Simulation summary

Formula & Symmetry & System & Method & Remark & Result \\
\hline
4H-SiC & P63mc & Ru migration by the interstitial mechanism, path: the lowest for long-range travel within one plane, charge +2 & r2SCAN & a rival form or path lies close; not checked against measurements & migration volume ΔV$_{m}$ = ∂E$_{m}$/∂P 5.8 Å³; strain derivative of the migration barrier for biaxial strain in the (001) plane (tensile positive) -87 meV/%; lowest (signed) strain coefficient of the migration energy among orientations, under uniaxial tension along [100] -64 meV/%; largest (most positive) strain coefficient of the migration energy among orientations, under uniaxial tension along [100] 10 meV/% \\
HZO & Pc, No. 7 & Cu$_\text{i}$ diffusion, an ordered alloy, path: the lowest for long-range travel along one line, charge +1 & HSE06 & a rival form or path lies close; not checked against measurements & migration volume ΔV$_{m}$ = ∂E$_{m}$/∂P 3.5 Å³; strain derivative of the migration barrier for biaxial strain in the (001) plane (tensile positive) -87 meV/%; strain derivative of the migration barrier for uniaxial stress along [100] (tensile strain positive) -69 meV/% \\
HfO2 & Pca21 & He migration by the interstitial mechanism, path: the lowest for long-range travel along one line, charge 0 & HSE06 & a rival form or path lies close; not checked against measurements & migration volume ΔV$_{m}$ = ∂E$_{m}$/∂P 4.8 Å³; strain derivative of the migration barrier for biaxial strain in the (001) plane (tensile positive) -177 meV/%; strain derivative of the migration barrier for uniaxial stress along [100] (tensile strain positive) -79 meV/% \\
alpha-Ti & P63/mmc & Zr migration by the vacancy mechanism, path: the lowest for long-range travel, on Ti's site, paired with a vacancy of Ti & RPBE & a rival form or path lies close; the same calculation in PBEsol missed its lab check & migration volume ΔV$_{m}$ = ∂E$_{m}$/∂P -0.2 Å³; strain derivative of the migration barrier for biaxial strain in the (001) plane (tensile positive) 22 meV/%; lowest (signed) strain coefficient of the migration energy among orientations, under uniaxial tension along [100] -11 meV/%; largest (most positive) strain coefficient of the migration energy among orientations, under uniaxial tension along [100] 34 meV/% \\